Computed values

* rhombohedral RbBrI6 (R-3m): PBEsol ΘD (elastic) 93.24 K
* V2S5 (P21/m), +0.5% uniaxial strain along [010]: r²SCAN+D3(BJ) maximum distance from V to its first-shell neighbors 2.613 angstrom
* LiAgAl2Sn2Se8 (Imm2), +1.5% uniaxial strain along [001], other dimensions held: r2SCAN optical transition energy (median) 4.612 eV, E_strain 1.151 meV/atom, uniaxial tensile stress (negative in compression) 1.113 GPa
* trigonal titanium niobium aluminum carbide Ti5NbAl2C4 (P3m1): PBEsol density of states N(E) averaged over approximately EF ± 0.4 eV 0.333 states/eV per atom
* rhombohedral HfTaCSi (R3m): r2SCAN average volume per atom 15 A^3/atom
* tetragonal Ag2Bi2ZrO4Se2 (I4/mmm), (001) in-plane biaxial strain of +1.5%, no out-of-plane cell relaxation: HSE06 (remark: doubtful) extinction coefficient at 589 nm 0.291
* tetragonal FeMnPt4Ni4 intermetallic (P4mm): r2SCAN (remark: not the ground state) E_f -0.2 eV atom⁻¹
* triclinic C3H6N8 (P-1), under 3 GPa: LDA mh* (harmonic average over directions) 2.971 mₑ
* cubic manganese rhodium cobalt germanide MnRhCoGe (F-43m): PBEsol Voigt-Reuss-Hill Poisson ratio ν_VRH 0.337, polycrystalline longitudinal sound velocity 5.820 km s⁻¹, polycrystalline shear wave velocity 2.883 km s⁻¹, ΘD (elastic) 415.2 K
* H8TiN2F6 (P-3m1): SG4 (remark: doubtful) mh* (harmonic average over directions) 5.447 mₑ
* SnC9Si2 (P-4m2), +3.6% uniaxial strain along [110]: r2SCAN avg. transverse strain εT -0.713 %
* Cr2Ni21B6 (Fm-3m): PBE lattice constant a 10.44 angstrom